Task: estimate the PBEsol result for Mg2ZnO3 (space group P-3m1).
Answer: cell parameter a 3.476 Å, c 12.77 Å, ρ 4.025 g/cm³, average distance from each atom to its closest neighbor 2.007 Å, shortest O nearest-neighbour distance 2.007 Å and longest O bond length in the first coordination shell 2.179 Å

Task: estimate the PBEsol result for B2 ScAg.
Answer: cell parameter a 3.383 Å, ρ 6.557 g/cm³ and average distance from each atom to its closest neighbor 2.929 Å
Measurements on ScAg (Pm-3m) find a = 3.412 Å (CsCl type, 298 K).

Q: What does PBEsol give for CoNiCu (space group I4mm) (-1% uniaxial strain along [110])?
A: The cell parameter a is 2.457 Å, the c is 10.62 Å, the ρ is 9.386 g/cm³, the average distance from each atom to its closest neighbor is 2.421 Å, the shortest Cu nearest-neighbour distance is 2.457 Å and the longest Cu bond length in the first coordination shell is 2.528 Å.

Q: What does PBEsol give for ordered Al0.5Ga0.5P0.5As0.25Sb0.25 (space group Cm) (-0.5% biaxial strain parallel to (100))?
A: The cell parameter a is 13.36 Å, the lattice parameter b is 3.996 Å, the c is 6.913 Å, the ρ is 4.132 g/cm³, the average distance from each atom to its closest neighbor is 2.404 Å and the shortest As nearest-neighbour distance is 2.409 Å.

Task: estimate the PBEsol result for MnNb2O6 (space group P4_2/mnm) (uniaxial [110] strain of -0.8%).
Answer: cell parameter a 4.714 Å, c 9.245 Å, ρ 5.444 g/cm³, average distance from each atom to its closest neighbor 1.991 Å, shortest O nearest-neighbour distance 1.974 Å and longest O bond length in the first coordination shell 2.126 Å
Experiment gives unstrained MnNb2O6 (manganocolumbite, Pbcn) a density of 5.28 g/cm³.

Q: What does PBE+D3(BJ) give for Re3S4Cl (space group P-1)?
A: The cell parameter a is 6.344 Å, the lattice parameter b is 6.396 Å, the c is 8.602 Å, the ρ is 7.442 g/cm³, the average distance from each atom to its closest neighbor is 2.381 Å and the shortest Re nearest-neighbour distance is 2.331 Å.

Task: estimate the PBEsol result for Mn2As (space group P4/nmm).
Answer: cell parameter a 3.547 Å, c 6.246 Å, ρ 7.811 g/cm³, average distance from each atom to its closest neighbor 2.405 Å, shortest Mn nearest-neighbour distance 2.399 Å and longest Mn bond length in the first coordination shell 3.107 Å
Experimentally, it has a = 3.769, c = 6.278 Å (Cu2Sb type).

Q: What does PBEsol give for GeSc2Te4 (space group I-4m2)?
A: The cell parameter a is 5.832 Å, the c is 11.53 Å, the ρ is 5.698 g/cm³, the average distance from each atom to its closest neighbor is 2.883 Å, the shortest Sc nearest-neighbour distance is 2.851 Å and the longest Sc bond length in the first coordination shell is 2.916 Å.

Task: estimate the PBEsol result for Ga2AlP3 (space group I-4m2).
Answer: cell parameter a 3.854 Å, c 16.33 Å, ρ 3.550 g/cm³, average distance from each atom to its closest neighbor 2.358 Å, shortest Ga nearest-neighbour distance 2.356 Å and longest Ga bond length in the first coordination shell 2.359 Å

Q: What does r2SCAN give for MgZn4O5 (space group Imm2) (+2.4% uniaxial strain along [010])?
A: The cell parameter a is 3.245 Å, the lattice parameter b is 16.51 Å, the c is 4.444 Å, the ρ is 5.102 g/cm³, the average distance from each atom to its closest neighbor is 1.974 Å and the shortest O nearest-neighbour distance is 1.958 Å.

Q: What does PBE give for TmFeAl (space group Amm2)?
A: The cell parameter a is 8.618 Å, the lattice parameter b is 5.344 Å and the c is 9.129 Å.

Q: What does PBE give for ordered In0.5Ga0.25Al0.25Sb (space group Cm) (+1.5% biaxial strain parallel to (001))?
A: The cell parameter a is 15.28 Å, the lattice parameter b is 4.610 Å, the c is 7.803 Å, the ρ is 5.002 g/cm³, the average distance from each atom to its closest neighbor is 2.753 Å and the shortest Al nearest-neighbour distance is 2.700 Å.

Q: What does PBE+U give for BaSr2V6O15 (space group C2)?
A: The cell parameter a is 16.55 Å, the lattice parameter b is 3.918 Å, the c is 9.540 Å and the interaxial angle β in the conventional cell is 102.1 degrees.

Task: estimate the r2SCAN result for NbTiO4 (space group Pmn2_1).
Answer: cell parameter a 2.970 Å, lattice parameter b 9.487 Å, c 4.744 Å, ρ 5.088 g/cm³ and average distance from each atom to its closest neighbor 1.975 Å

Q: What does r2SCAN give for Mg4HfSiO8 (space group C2/m)?
A: The cell parameter a is 10.31 Å, the lattice parameter b is 5.905 Å, the c is 5.964 Å, the ρ is 4.826 g/cm³, the average distance from each atom to its closest neighbor is 1.894 Å and the interaxial angle β in the conventional cell is 125.1 degrees.

Q: What does PBE give for Li2TaNbO6 (space group R3) (+3.6% biaxial strain in the (0001) plane)?
A: The cell parameter a is 5.375 Å, the c is 13.72 Å, the ρ is 5.569 g/cm³, the average distance from each atom to its closest neighbor is 1.974 Å, the shortest Ta nearest-neighbour distance is 1.919 Å and the longest Ta bond length in the first coordination shell is 2.127 Å.